Simulation summary

a (112)-oriented Ti₂Co₂GeTe surface (P-4m2) (no spin) was studied in r²SCAN, where its E_surf equals 1.89 J/m2.
Within r²SCAN, KTlSn₂O₃ (P2₁3) is found to have a net spin moment of 0.00 μB per atom.
Within r²SCAN, YAgPd₆O₈ (Pm-3) is found to have a bulk modulus B_0 of 188 GPa.
HgGeF₆ (R-3) was studied in r2SCAN+rVV10, where its bulk modulus B_0 equals 39 GPa.
Fe₇Co₉ (Pm-3m) was studied in r²SCAN, where its mass density equals 8.42 g/cm^3, its energy above the convex hull of competing phases equals 12 meV per atom, its E_coh equals 4.88 eV atom⁻¹ and its total density of states (TDOS) at E_F equals 0.65 per eV per atom.
Within r²SCAN, Be2GaSi2N5 (P21) is found to have a net spin moment of 0.00 μB per atom.
Within G0W0@r2SCAN (with r2SCAN's spin-orbit coupling added), chalcopyrite ZnGeAs2 (I-42d) is found to have a calculated minimum direct band gap (G0W0+SOC) of 0.95 eV and a calculated minimum direct gap minus fundamental gap from G0W0 with spin-orbit coupling of 0.00 eV.
a (010)-oriented Si₅B₁₁C₅P₁₁ surface (Pmm2) was studied in r2SCAN+rVV10, where its E_surf equals 2.38 J/m2.
Within r²SCAN, LiHf₃N₄ (R-3m) is found to have a mass density of 10.76 g/cm^3, an energy above the convex hull of competing phases of 80 meV per atom, an E_coh of 6.72 eV atom⁻¹ and a total density of states (TDOS) at E_F of 0.14 per eV per atom.
Cu₂₄Al₇Sn (Fm-3m) was studied in r2SCAN, harmonic, where its softest optical mode frequency at the Γ point (r2SCAN, negative for an unstable mode) equals -23 cm⁻¹, its max. phonon frequency at q = 0 (r2SCAN, without NAC) equals 312 cm⁻¹, its r2SCAN minimum phonon frequency ω_min over cell-doubling modes (< 0 if imaginary) equals -10 cm⁻¹, its wavenumber of the largest imaginary mode at the r²SCAN level (written as negative, 0 if absent) equals -23 cm⁻¹ and its maximum phonon frequency (r2SCAN) equals 312 cm⁻¹.
Cs₂Mn₂ZnAlAs₄ (C222) was studied in r²SCAN, where its bulk modulus B_0 equals 32 GPa.
CoAlTe₃ (R3m) was studied in r2SCAN+rVV10, where its bulk modulus B_0 equals 39 GPa.